DFT results

C13H9ClFNO (Cc) | r2SCAN+rVV10 | electron effective mass m_e* at 7° from a: 5.7 m0 | electron effective mass along a direction 7° from the reciprocal axis c*: 7.4 m0 | effective mass of electrons along the crystallographic b axis: 8.3 m0
Hf5Fe4Co (P4/mmm) | DFT (r2SCAN) | hafnium 5d occupation number per atom: 3.2 | DOS-weighted average of E − E_F over occupied Hf 5d states: -2.40 eV | iron 3d occupation number per atom: 6.9 | DOS-weighted average of E − E_F over occupied Fe 3d states: -1.62 eV | cobalt 3d occupation number per atom: 7.8 | DOS-weighted average of E − E_F over occupied Co 3d states: -2.39 eV